Computed values

Within DFT-HSE06, Sb$_{5}$O$_{6}$Cl$_{3}$ [R$\bar{3}$c] is found to have a ΔE$_{f}$ of -1.1 eV per atom.
BaPt [P63/mmc] was studied in DFT-r2SCAN, where its ΔE$_{f}$ equals -0.9 eV per atom.
KGd$_{3}$S$_{4}$F$_{2}$ [P$\bar{3}$m1] was studied in r2SCAN+rVV10, where its ΔE$_{f}$ equals -2.8 eV per atom.
Li$_{2}$TlZn$_{4}$AlS$_{8}$ [P$\bar{4}$2m] was studied in r2SCAN+rVV10, where its ΔE$_{f}$ equals -1.0 eV per atom.
Within DFT-r2SCAN, CsSc$_{9}$Ir$_{8}$Pt$_{4}$Al$_{5}$Te$_{2}$ [Pmmm] is found to have a ΔE$_{f}$ of -1.1 eV per atom.
Na$_{3}$Bi(BO$_{3}$)$_{2}$ [P2$_{1}$/c] was studied in DFT-r2SCAN, where its ΔE$_{f}$ equals -2.1 eV per atom.
Sr2Hf3N5 [R-3m] was studied in DFT-r2SCAN, where its ΔE$_{f}$ equals -1.7 eV per atom.
Mo$_{3}$Ge$_{2}$N$_{2}$ [Pbcm] was studied in DFT-r2SCAN, where its ΔE$_{f}$ equals -0.1 eV per atom.
Ti(CO3)2 [R-3] was studied in DFT-r2SCAN, where its ΔE$_{f}$ equals -2.0 eV per atom.
Within DFT-r2SCAN, Au$_{2}$Ti$_{5}$N$_{4}$ [R$\bar{3}$m] is found to have a ΔE$_{f}$ of -1.5 eV per atom.
Fe$_{5}$Co$_{2}$Al [Pmma] was studied in DFT-r2SCAN, where its ΔE$_{f}$ equals -0.2 eV per atom.
MgSbTe$_{2}$I [R$\bar{3}$m] was studied in r2SCAN+rVV10, where its ΔE$_{f}$ equals -0.6 eV per atom.
Ag [P4$_{1}$32] was studied in r2SCAN+rVV10, where its ΔE$_{f}$ equals 0.1 eV per atom.
La2RuSn [Pnma] was studied in DFT-r2SCAN, where its ΔE$_{f}$ equals -0.6 eV per atom.
Within DFT-PBEsol, RuRh$_{2}$ [P$\bar{3}$m1] is found to have a ΔE$_{f}$ of 0.0 eV per atom.
Within r2SCAN+rVV10, Pr3SiBr5 [C2/m] is found to have a ΔE$_{f}$ of -1.7 eV per atom.